First-principles data

fluorinated m-HfO₂(001) with 7.6 bridging F/nm², Cl atom (bonded to Ti; Cl-Ti 2.17 Å) of intact adsorbed TiCl4, coverage 0.95 per nm²
functional: PBEsol ΔSCF on r²SCAN+rVV10 geometries
remark: its lab check passed, but had no case like this; one of several forms of this termination; the surface is metastable, as it has a lower form
core-level Cl 2p3/2 binding energy (from the vacuum level of the adsorbate-free surface, calibrated to one measured line): 204.76 eV

hydroxyl-covered wurtzite-type ZnO(0001) bearing 5.6 bridge-bonded OH groups per square nanometer, Cl atom (bonded to B) of intact adsorbed BCl3, coverage 0.92 per nm²
functional: HSE06 ΔSCF on r²SCAN+rVV10 geometries
remark: its lab check passed, but had no case like this; the slab has an unscreened polarization field; the slab's own field lowers the top's lines by roughly 0.2 eV against the substrate's; at best metastable, as a reacted form is lower; a bond of the surface opens
core-level Cl 2p3/2 binding energy (from the vacuum level of the adsorbate-free surface, calibrated to one measured line): 202.07 eV

bare a-Al₂O₃, Cl atom (bonded to Ti; Cl-Ti 2.24 Å) of intact adsorbed TiCl4, coverage 0.90 per nm²
functional: HSE06 ΔSCF on r²SCAN+rVV10 geometries
remark: its lab check passed, but had no case like this; one small patch, and a learned potential made the glass; at best metastable, as a reacted form is lower
core-level Cl 2p3/2 binding energy (from the vacuum level of the adsorbate-free surface, calibrated to one measured line): 204.79 eV

hydroxylated monoclinic ZrO2(-111), with 4.5 bridging OH per nm², Cl atom (bonded to Cl, and to Zr of the surface; accepting an H bond from O) of intact adsorbed Cl2, coverage 0.75 per nm²
functional: HSE06 ΔSCF on r²SCAN+rVV10 geometries
remark: its lab check passed, but had no case like this; at best metastable, as a reacted form is lower; a bond of the surface opens; less sure, as electrons probably drifted into a level that the hole pulls down
core-level Cl 2p3/2 binding energy (from the vacuum level of the adsorbate-free surface, calibrated to one measured line): 203.35 eV